Calculated properties

Sc2TeSe2 [Immm, #71] by r2SCAN => Fröhlich α for holes 0.57, electron Fröhlich coupling constant 0.79
Tm3NdS6 [P21/m, #11], at 600 kelvin by r2SCAN => frequency at which the normalised accumulated lattice thermal conductivity for 100 nm crystallites reaches 50% 54 cm⁻¹, frequency at which the normalised accumulated lattice thermal conductivity for 100 nm crystallites reaches 90% 111 cm⁻¹
In4ZnP4S [R3m, #160] by r²SCAN and r²SCAN+rVV10 (remark: signs depend on the cell's orientation) => 33 component of the linear electro-optic tensor r -3.14 pm/V, 22 component of the linear electro-optic tensor r 2.03 pm/V, 51 component of the linear electro-optic tensor r 1.29 pm/V, 13 component of the linear electro-optic tensor r 1.10 pm/V
MnGeN2 (manganese germanium nitride) [Pna21, #33], at 300 kelvin by r2SCAN => cutoff frequency for 50% of the phonon heat transport 75 cm⁻¹, cutoff frequency for 90% of the phonon heat transport 154 cm⁻¹
thoreaulite (Ta2SnO6), p-type conduction by r²SCAN + SOC => Seebeck coefficient (1e+18 cm⁻³ doping, 300 K) 572 μV K⁻¹, Seebeck coefficient (1e+19 cm⁻³ doping, 300 K) 374 μV K⁻¹, Seebeck coefficient (1e+20 cm⁻³ doping, 300 K) 182 μV K⁻¹, Seebeck coefficient (1e+21 cm⁻³ doping, 300 K) 43 μV K⁻¹
skutterudite rhodium triantimonide, p-type conduction by HSE06 + SOC => highest power factor normalised by the relaxation time at room temperature 0.63 ×10¹⁰ W/(m K² s), highest power factor normalised by the relaxation time at 600 K 2.4 ×10¹⁰ W/(m K² s), highest power factor normalised by the relaxation time at 900 K 5.4 ×10¹⁰ W/(m K² s)
Sr6SeS5 [C2/m, #12] by r²SCAN+rVV10 => phonon free energy Fph(50 K) 28 meV per atom, phonon free energy Fph(100 K) 25 meV per atom, phonon free energy Fph(200 K) 5 meV per atom, phonon free energy Fph(298 K) -26 meV per atom, phonon free energy Fph(600 K) -164 meV per atom, phonon free energy Fph(1000 K) -406 meV per atom
Pb2NaIO6 [P21/c, #14], electrons in the conduction band by r²SCAN + SOC => maximum power factor divided by relaxation time at room temperature with a Seebeck coefficient magnitude of at least 100 μV/K 4.1 ×10¹⁰ W/(m K² s)
ZnCu2SiSe2S2 [Fmm2, #42], electrons in the conduction band by r²SCAN + SOC => Seebeck coefficient (1e+18 cm⁻³ doping, 900 K) -463 μV K⁻¹, Seebeck coefficient (1e+19 cm⁻³ doping, 900 K) -276 μV K⁻¹, Seebeck coefficient (1e+20 cm⁻³ doping, 900 K) -153 μV K⁻¹
PbC4NH5S2 [P-1], electrons by r²SCAN + SOC => Seebeck coefficient (1e+18 cm⁻³ doping, 900 K) -740 μV K⁻¹, Seebeck coefficient (1e+19 cm⁻³ doping, 900 K) -542 μV K⁻¹, Seebeck coefficient (1e+20 cm⁻³ doping, 900 K) -343 μV K⁻¹, Seebeck coefficient (1e+21 cm⁻³ doping, 900 K) -141 μV K⁻¹
SnSr3Te4 [P4/mmm, #123], electrons in the conduction band by HSE06 + SOC => Seebeck coefficient (1e+18 cm⁻³ doping, 300 K) -402 μV K⁻¹, Seebeck coefficient (1e+19 cm⁻³ doping, 300 K) -210 μV K⁻¹, Seebeck coefficient (1e+20 cm⁻³ doping, 300 K) -62 μV K⁻¹, Seebeck coefficient (1e+21 cm⁻³ doping, 300 K) -37 μV K⁻¹
BaSrMgBi2 [Cmc21] by HSE06 + SOC => undoped conductivity σ along lattice vector c divided by scattering time τ at room temperature 0.0024 ×10¹⁸ per Ω m s, undoped conductivity σ along lattice vector c divided by scattering time τ at 600 K 0.12 ×10¹⁸ per Ω m s, undoped conductivity σ along lattice vector c divided by scattering time τ at 900 K 0.55 ×10¹⁸ per Ω m s
ScSeS [C2/m, #12], at 300 kelvin by r2SCAN => κph 6.7 W/(m·K), lattice thermal conductivity κ_pure of isotopically pure material 6.8 W/(m·K), lattice thermal conductivity κL for 100 nm grains 4.7 W/(m·K), lattice thermal diffusivity αL 4.0 mm²/s, volumetric specific heat at constant volume 1.68 MJ/(m³ K), specific-heat-weighted anharmonic phonon linewidth in percent of frequency 1.5
LiTlHPO3 [C2] by r²SCAN and r²SCAN+rVV10 => static k value 11
beta-titanium(III) bromide, at 600 kelvin by r²SCAN+U+rVV10 => median mean free path Λ of thermal energy carriers 7.8 nm, median vg (heat carriers) 2.4 km/s, median lifetime of the phonons responsible for heat conduction 3.3 ps
1T-hafnium(IV) selenide [P-3m1, #164], at 300 kelvin by r²SCAN+rVV10 => median heat-carrier speed in the least thermally conductive direction 1.3 km/s, median phonon lifetime (heat-carrying modes, minimum-κ direction) 84 ps